[DFT-r2SCAN] rhombohedral Cr₂K₂O₈Sr (space group #166), neutral vacancy on the Cr sublattice (V_Cr), supercell size: 26 atoms (remark: doubtful: the cell's symmetry or starting geometry may have kept it from a lower structure): net spin magnetic moment per cell = 6 Bohr magnetons, maximum spin magnetic moment on a single atom = 1.505 Bohr magnetons
[OFR2] In2Bi2Te5 (space group P-3m1) (remark: doubtful): DOS within ~0.4 eV of E_F = 0.361 states/eV per atom
[DFT-HSE06] Pb3CdSeTe3 (space group Amm2), (010) surface, 22.0 Å film: slab thickness between the outermost nuclei = 21.93 Å, shortest interatomic distance = 2.623 Å
[DFT-r2SCAN] (001) tetragonal C₄NbTa₄ surface (space group #87), slab thickness = 8.9 Å: average nearest-neighbor distance = 2.134 Å, slab thickness between the outermost nuclei = 6.900 Å, shortest interatomic distance = 2.096 Å
[DFT-HSE06] monoclinic GeSnTe (space group #11) (remark: doubtful: it includes the strain energy of another functional's geometry): mixing enthalpy with respect to Cmcm Sn₂Te and Cmcm Ge₂Te = 78.04 meV per atom
[PET-OMat-S (machine-learned potential)] monoclinic Ge₄Mo₄TiZr₃ (space group #6): Voigt–Reuss–Hill shear modulus = 93.11 GPa, Young's modulus (Voigt–Reuss–Hill average) = 234.7 GPa, highest zone-center phonon frequency of the computed cell = 297.9 cm-1, mixing enthalpy with respect to Pnma ZrMoGe and Pnma TiMoGe = 7.601 meV per atom, ν_H = 0.260, longitudinal sound speed in the polycrystalline material = 5.994 km/s
[DFT (LDA)] tetragonal GaLa₂Zn₇ (space group #115), neutral vacancy on the Zn sublattice (V_Zn) (site 5 of 5), relative to the pure elements, supercell of 30 atoms: formation energy E_f = 1.40 eV
[HSE12] MgHg2S3 (space group Cmc21), (100) surface, 12.3 Å film: calculated electronic band gap = 2.69 eV
[vdW-DF-C09] cubic LaMn₇O₁₂ (space group #204), substitutional Co on the Mn site (Co_Mn) (4-fold site), sublattice concentration 1/14: DOS within ~0.4 eV of E_F = 0.436 states/eV per atom, spin polarization around the Fermi energy = -18.94 %, net spin magnetic moment per cell = 51.17 Bohr magnetons, maximum spin magnetic moment on a single atom = 3.808 Bohr magnetons
[HISS] Li2PtO3 (space group C2/m), (010) surface, 4.5 Å film (remark: doubtful: the run may have ended in a false, metastable or unconverged electronic or spin state): workfunction = 5.37 eV
[DFT-HSE06] In3Ga3PAs5 (space group Pm), Ge substituting for In (next to 2 As and 2 P), 1 in 6: calculated width of the largest electronic gap close to E_F = 0.411 eV, calculated gap between the highest occupied and lowest unoccupied levels = 0.000 eV
[mBEEF] YbNi4Au (space group F-43m), neutral Ni vacancy, 24-atom cell, from the pure elements (remark: doubtful: it includes the strain energy of another functional's geometry): formation energy E_f = 0.91 eV
[DFT-r2SCAN] Ni7Ge2Si (space group I4/mmm), (100) surface, 5.4 Å film: average nearest-neighbor distance = 2.309 Å, slab thickness between the outermost nuclei = 4.095 Å, shortest interatomic distance = 2.255 Å
[DFT-r2SCAN] Zr2CuGe4 (space group Cmcm): a = 3.793 Å, b-axis lattice constant = 33.68 Å, lattice parameter c = 3.775 Å
[DFT-HSE06] monoclinic ordered NbAs₀.₂₅P₀.₇₅ (space group #8): DOS within ~0.4 eV of E_F = 0.147 states/eV per atom
[DFT-PBEsol] orthorhombic Be₂HgSeTe₃Zn (space group #25): longitudinal sound speed in the polycrystalline material = 3.845 km/s, shear sound speed (polycrystalline) = 2.090 km/s, Debye temperature (elastic) = 237.5 K